Computed values

transition-state theory on r2SCAN+rVV10 predicts that one H2O molecule in Nb₂O₅ in the amorphous state (single-cell bottleneck, center-to-nearest-atom distance 1.93 Å in the pristine glass, closest approach 1.69 Å between H and O) (remark: not checked against measurements; a learned potential made the glass; for the intact gas, which may also react with the glass; uncertain by an order of magnitude or more; a real film may be far more permeable) has a decadic logarithm of the gas permeability coefficient in mol·m⁻¹·s⁻¹·Pa⁻¹ for that cell at infinite dilution and 200 °C of -17.5 and a decadic logarithm of the gas permeability coefficient in mol·m⁻¹·s⁻¹·Pa⁻¹ for that cell at infinite dilution and 400 °C of -17.0. PBEsol ΔSCF on HSE06 geometries predicts that a Si atom (bonded to 4 O at 1.60 to 1.61 Å; 5.2 Å into the amorphous SiO2 from the interface) in a stack of amorphous SiO₂ on the (101) surface of rutile SnO₂ (remark: atoms' shifts narrowly missed their lab check; one small model of the interface; the frozen core made Si's shifts 12% too large in test molecules) has a Si 2p BE shift (reference: mean peak position inside the amorphous SiO₂ film) of -0.10 eV, a Si 2p XPS shift (initial-state part, referenced to the average peak position inside the amorphous SiO₂ film) of -0.12 eV and a Si 2p final-state shift vs. the mean BE inside the a-SiO₂ layer of 0.02 eV. r2SCAN+rVV10//rev-vdW-DF2 predicts that the reaction 1/2 [ScI3]2(g) + 5/2 SiH3N(CH3)2(g) → ScSi(s) + 5/2 CH3NCH2(g) + 3/2 SiI2(g) + 5 H2(g) (remark: this method missed its lab check, putting depositions too far uphill) has a ΔE_elec of reaction of 7.70 eV, a Gibbs reaction energy at 200 °C, all gases at 1 bar each of 3.35 eV, a Gibbs reaction energy at 300 °C, all gases at 1 bar each of 2.59 eV and a Gibbs reaction energy at 400 °C, all gases at 1 bar each of 1.82 eV. HSE06+D3(BJ)//r2SCAN+rVV10 predicts that a 2-atom Bi cluster on 4H-SiC(0001), with one H on each top Si atom (lowest form found, unreacted with the surface) (remark: the same calculation in r2SCAN+rVV10 missed its lab check) has an average binding energy per atom of the supported cluster, free-atom reference (positive = bound) of 1.41 eV. r²SCAN gives cleavage through a sheet of Ru on Cu sites in the (111) plane of cubic Cu (space group Fm3̄m, #225) (6.03 Ru atoms/nm² (1 per 3 primitive surface cells), charge-neutral supercell, cleaved between atomic layers 2.06 Å apart) (remark: this method missed its lab check) a segregation energy per Ru atom from the bulk to the relaxed fracture surface (negative for an embrittler) of 0.14 eV and a relaxed (W_sep − W_sep,pure)/W_sep,pure of 4.2 %. LDA + Kubo-Greenwood on PBEsol geometries gives randomly placed Nb atoms on Al sites in cubic Nb₃Al (space group Pm3̄n, #223) (25% of Al sites, equivalent to 6.2 per 100 total lattice sites, no thermal vibrations, isotropic average) (remark: may be somewhat high, as the method gives the perfect crystal a resistivity too) a residual resistivity ρ0 of 59.1 μΩ·cm and a residual resistivity per unit defect concentration of 9.5 μΩ cm per % of sites. B3LYP-D4/C-PCM gives the third transition state in the aqueous cleavage of the Si-N bond of Si(NH2)2F-N(SiH3)2 (a cluster model of silicon nitride) by HO2⁻ (keeping its O-O bond) (3 further explicit waters, etchant at 1 mol/L, associative path; at this point: Si-O forms and 2 H transfers) a Si–N_LG distance (LG: leaving group) of 1.808 angstrom, an imaginary-mode frequency νi (magnitude) of 937 1/cm, a length of the forming Si–O bond of 2.106 angstrom and a forming bond–leaving group bond angle of 172 deg. r2SCAN with semicore states gives an In atom (bonded to 7 O at 2.10 to 2.53 Å) in amorphous oxide of In and Zn in the atomic ratio 5:1 (pristine structure from quench run 6) (remark: such values missed their lab check, which had only other elements; a learned potential made the glass) an indium-115 quadrupolar coupling C_Q of -293 MHz. PBEsol on r2SCAN geometries gives vacancy-mediated iridium diffusion in cubic ZrN (space group Fm3̄m, #225) (Zr sublattice, paired with V_Zr, rich limits at the elemental references or the onset of spontaneous vacancy formation, other compounds not considered) (remark: the same calculation in r2SCAN missed its lab check; diffusion in real samples may be far faster) a diffusion activation energy at the equilibrium vacancy concentration under Zr-rich conditions of 5.50 eV and a diffusion activation energy at the equilibrium vacancy concentration under N-rich conditions of 2.53 eV. r²SCAN gives an N vacancy near the pseudomorphic Al₀.₂₅Ga₀.₇₅N/GaN(0001) interface (6.2 Å into the GaN from interface 2, the N face, (000-1), of GaN against Al0.25Ga0.75N, total charge +2, reaction: H in the N vacancy → the vacancy + H on a nearby anion) (remark: one path at one site in one model; the products have a lower arrangement; only H's modes are counted; not checked against measurements) a ZPE correction to the forward barrier (H) of 0.009 eV, a ΔE_ZPE‡ (forward, D) of 0.007 eV, a zero-point contribution to the barrier of the back reaction with hydrogen of -0.157 eV, a ΔE_ZPE,rev (D) of -0.111 eV, a reaction-energy shift from zero-point motion for ¹H of 0.166 eV and a zero-point energy contribution to ΔE of reaction, with deuterium of 0.118 eV. DD-PBE0 on HSE06 geometries predicts that the nitrogen-calcium pair (N_O–Ca_Y) in cubic Y₂O₃ (space group Ia3̄, #206) (charge +2, spin 1, on the Y site with 6 O at a mean 2.28 Å, about C1 symmetry, nucleus: O with 4 Y at 2.28 to 2.31 Å, 2.89 Å from the atom with the most spin) has a ¹⁷O A_iso of -2.59 MHz, an anisotropic ¹⁷O hyperfine coupling constant b (A∥ = a + 2b) of -2.23 MHz, a quadrupolar coupling constant χ of oxygen-17 of 0.93 MHz and an atomic spin population (Voronoi partitioning) of 0.023 electrons. DD-PBE0 gives F-doped amorphous Ga-Zn-O (one F_O, Ga:Zn = 5:1) (O site originally coordinated by two Ga at 1.90 and 1.92 Å and two Zn at 2.01 and 2.12 Å) (remark: a learned potential made the glass; not checked against measurements; one site in one model; one of its charges may have a lower form; includes a lasting rearrangement of the glass) a (+/−) transition level below the conduction band of 0.10 eV. HISS gives an N vacancy with added Cl near the interface of Si3N4 on the polar faces of Al0.25Ga0.75N (1.4 Å into the Al0.25Ga0.75N from interface 1, the metal face, (0001), of Al0.25Ga0.75N against Si3N4) (remark: one site in one model; not checked against measurements) a passivation energy referenced to molecular Cl₂ (negative = exothermic, EF at mid-gap of Al₀.₂₅Ga₀.₇₅N) of -1.27 eV and a passivation energy using HCl, liberating 1/2 H₂, negative when exothermic, with EF at gap centre of Al₀.₂₅Ga₀.₇₅N of -0.25 eV. DD-r2SCAN gives the sulfur-magnesium pair (S_C–Mg_C) in cubic C (space group Fd3̄m, #227) (minimum-energy configuration at every charge state) a defect relaxation volume in charge state +1 at EF = E_VBM of 15.4 Å³, a defect relaxation volume in charge state +1 at EF = E_CBM of 16.2 Å³, a gradient of formation energy against tensile biaxial strain, (001) plane, charge +1, p-type limit (EF at VBM) of -803 meV/%, a minimum ∂E_form/∂ε over orientations, uniaxial tension along [110] with lateral relaxation, charge state +1, Fermi level at Ev of -542 meV/% and a maximum strain derivative of the defect formation energy over orientations, uniaxial tension along [110], charge state +1, Fermi level at the VBM of -253 meV/%. rev-vdW-DF2 predicts that the band of the Si-O stretch of O bonded to Al and Si (mixed with the bend of OH bonded to Al and Si; one mode per cell) at the reacting site after the step O-SiMe3* + AlMe2(OiPr) → O-AlMe(OiPr)* + SiMe4 (earlier: SiMe3(NMe2) binds at O-H and loses NMe2 as HNMe2) on α-cristobalite SiO2(101) with 4.9 single silanols per nm² (1.6 nm² cell) (remark: such values missed their lab check in r2SCAN+rVV10; the product may have lower forms) has a harmonic frequency of 1075 1/cm. HSE06 on r2SCAN geometries predicts that a Zn atom (neighbours O at 1.90, 1.97 and 1.98 Å; H at 1.72 Å; nearest metal Ga at 3.01 Å; 1.72 Å from the defect) at an O vacancy holding two H (charge 0; as two H on metals; the missing O was bonded to 1 In, 1 Ga and 1 Zn; nearest metals Ga at 1.7 Å, Zn at 2.0 Å, In at 2.6 Å, Zn at 3.0 Å and In at 3.6 Å) in reduced-density amorphous InGaZnO₄ (ρ = 5.24 g cm⁻³) (remark: such values missed their lab check; a learned potential made the glass; includes a lasting rearrangement of the glass) has a ⁶⁷Zn NMR quadrupolar coupling parameter C_Q of -15.7 MHz and an EFG asymmetry parameter η of 0.44.